With r2SCAN+rVV10, we obtain for rhombohedral Bi14Te13Se8(0001) in R-3 a valence band maximum below the vacuum level of 5.7 eV. With r²SCAN, we obtain for rhombohedral Ba3W2O9(01-12) in R-3c a valence band maximum below the vacuum level of 6.3 eV.